{"compound": "Ti2VB4C", "space_group": "P63/mmc", "method": "r2SCAN meta-GGA", "net magnetization [μ_B/atom]": 0.00}
{"compound": "cubic HfTaRu2", "space_group": "No. 225", "system": "NSP calculation", "method": "DFT (PBE)", "theoretical VBM–CBM gap [eV]": 0.00}